Q: What does r²SCAN give for tetragonal CoSi3Th (I4mm)?
A: The shear strain at the peak stress is 28 % and the ideal shear strength of the (001) planes along a is 13.25 GPa.

Q: What does r²SCAN give for rocksaline MgN2W?
A: The shear strain at the peak stress is 18 % and the ideal shear strength of the (001) planes along a is 20.88 GPa.

Task: estimate the r²SCAN result for rhombohedral C5MoZr4 (R-3m).
Answer: shear strain at the peak stress 19 % and ideal shear strength of the (001) planes along a 27.4 GPa

Q: What does r²SCAN give for hexagonal Gd6NiTe2 (P-62m)?
A: The shear strain at the peak stress is 22 % and the ideal shear strength of the (001) planes along a is 5.51 GPa.

Task: estimate the r²SCAN result for NdCoSi3 (I4mm).
Answer: shear strain at the peak stress 25 % and ideal shear strength of the (001) planes along a 13.77 GPa

Q: What does r²SCAN give for hexagonal C2GaNb3 (P6_3/mmc)?
A: The shear strain at the peak stress is 11 % and the ideal shear strength of the (001) planes along a is 12.73 GPa.

Q: What does r²SCAN give for hexagonal B6Ta2Zr (P6/mmm)?
A: The shear strain at the peak stress is 30 % and the ideal shear strength of the (001) planes along a is 37.1 GPa.

Q: What does r²SCAN give for hexagonal B3Ir2 (P6_3/mmc)?
A: The shear strain at the peak stress is 20 % and the ideal shear strength of the (001) planes along a is 17.1 GPa.

Task: estimate the r²SCAN result for hexagonal CCr2Ga (P6_3/mmc).
Answer: shear strain at the peak stress 15 % and ideal shear strength of the (001) planes along a 9.73 GPa

Q: What does r²SCAN give for tetragonal B2Cr5Ge (I4/mcm)?
A: The shear strain at the peak stress is 20 % and the ideal shear strength of the (001) planes along a is 19.6 GPa.

Q: What does r²SCAN give for hexagonal GaNi3Ta2 (P6_3/mmc)?
A: The shear strain at the peak stress is 35 % and the ideal shear strength of the (001) planes along a is 16.7 GPa.